When Ca2I3Sn [P3m1] (gap: HSE06, wavelength: 589, thickness: 500) is calculated with r²SCAN+rVV10 with independent particles and HSE06's gap, at long wavelengths, the static refractive index in the independent-particle approximation is 2.47 and the Δn(ω→0) in the IPA is 0.248. When Bi2O5Zr [P1] is calculated with r²SCAN+rVV10, the mean atomic volume is 15 Å^3/atom. We ran diffusion Monte Carlo on cohesion (with LDA's fixed nodes) on wurtzite BeTe and found that its DMC atomization energy per atom is 3.40 eV per atom. Measurements on BeTe (F-43m) find a cohesive energy of 661 kJ/mol (heats of formation). We ran r²SCAN+U on La3MoO6 [R-3] and found that its mean atomic volume is 17 Å^3/atom. We ran r²SCAN+rVV10 on Bi2ClO4Pr (001) [P4/mmm] (remark: 4f levels left out) and found that its VBM depth below vacuum is 7.0 eV. When half-Heusler IrSbTi is calculated with the RPA on formation and cohesion (on r²SCAN's orbitals) (remark: from hcp Ti), the ACFDT-RPA formation energy is -0.85 eV per atom. When Cu5MnO4 [P21/c] is calculated with r²SCAN+U, the magnetic moment is 0.0 μ_B/atom. We ran derived from the RPA on the spins' coupling (on r²SCAN+U's orbitals) on Cr2O3 [R32] and found that its RPA energy of the ferromagnetic state relative to the most stable antiparallel order is 86 meV per magnetic atom. When CrAuAl2 [R3m] is calculated with r2SCAN, the E_f is -0.3 eV per atom. We ran r2SCAN on Al3Er2N5 [Pmn21] (remark: 4f levels left out) and found that its computed direct band gap is 0.59 eV. We ran HSE06+D3 on Ag2RhSe5Si [P21/m] and found that its computed direct band gap is 1.60 eV and its crystal density is 6.18 g/cm3. We ran r²SCAN+rVV10 on RuSi2O7 [I4/m] and found that its E_f is -2.0 eV per atom. When PdPtS2 [R-3] is calculated with HSE06, the computed energy gap is 1.2 eV. We ran r2SCAN on AlO4P [P4/m] and found that its E_f is -2.5 eV per atom. When AlO4P (phase not stated) is measured, the formation enthalpy is -1733 kJ/mol (298 K). When AsO6V2 [C2] is calculated with r²SCAN+U, the magnetic moment is 0.3 μ_B/atom. We ran r2SCAN on LaO24Sc2Sr7V6 [C2/m] (remark: the magnetic order is undecided) and found that its magnetic moment is 0.1 μ_B/atom. We ran r²SCAN+rVV10 on BeAlAsTe [Pmn21] and found that its shear modulus is 43 GPa and its Young's modulus of elasticity is 107 GPa. We ran r²SCAN+U on Co2GeO5 [C2/m] and found that its crystal density is 5.79 g/cm3 and its E_compound − E_competing phases is 177 meV per atom. We ran r2SCAN on the (10-1) surface of CoGe [P21/c] and found that its electron work function is 4.5 eV. We ran r²SCAN+U on BeMo2O4 [Fd-3m] and found that its maximum local magnetic moment is 1.81 μ_B and its spontaneous magnetization is 0.92 T. When GeMn9Nb5Sn4Ti [I-4] (double counting: fixed, bands: r2scan, kelvin: 600) is calculated with r²SCAN+DMFT at 600 K with a fixed double counting, paramagnetic, the paramagnetic DMFT band gap is 0.0 eV, the largest screened local moment along one axis from paramagnetic DMFT is 1.00 μ_B and the largest equal-time local moment ⟨m_z²⟩^(1/2) from dynamical mean-field theory (DMFT) is 2.27 μ_B. When Ce6Fe2Ga (310) [C2/m] is calculated with r2SCAN (remark: perhaps lowered by a distortion), the surface energy is 1.0 J/m^2. When Cs2CuNbS4 (110) [Imm2] is calculated with r2SCAN, the surface energy is 0.1 J/m^2. When CuMgO2 [I41/amd] is calculated with HSE06, the mean altermagnetic spin-splitting energy calculated with the HSE06 hybrid functional is 0.060 eV. We ran r2SCAN on Ir2Mn4Pd4Si [I4mm] and found that its lowest energy among non-FM spin configurations, referenced to FM is -213 meV per magnetic atom. We ran r²SCAN+rVV10 on B2Co2O3Se3 [P3] (remark: the magnetic order is undecided) and found that its maximum local magnetic moment is 1.79 μ_B, its spontaneous magnetization is 0.03 T, its absolute value of the spin polarization at EF is 9 % and its lowest energy among non-FM spin configurations, referenced to FM is -5 meV per magnetic atom. We ran r²SCAN+rVV10 on RhAu3Sb2 [P2/m] and found that its E_f is -0.2 eV per atom. We ran spin-polarised G0W0 from HSE06 on MoO6V3 [R3] and found that its energy of the lowest unoccupied d state relative to the CBM (G0W0 on HSE06) is 0.00 eV. When BiS2 [P21/c] is calculated with r²SCAN+rVV10, the magnetic moment is 0.0 μ_B/atom. We ran r2SCAN on GeO6Ru2 [Cmmm] and found that its crystal density is 6.72 g/cm3, its E_compound − E_competing phases is 43 meV per atom, its cohesive energy (E_coh) is 5.08 eV per atom and its DOS(EF) is 0.22 per eV per atom. We ran r2SCAN on Al2BCo2Y [P4/mmm] and found that its E_f is -0.5 eV per atom. We ran r²SCAN+rVV10 on BiC2CuO6 [P212121] and found that its crystal density is 4.88 g/cm3, its E_compound − E_competing phases is 61 meV per atom and its cohesive energy (E_coh) is 5.18 eV per atom.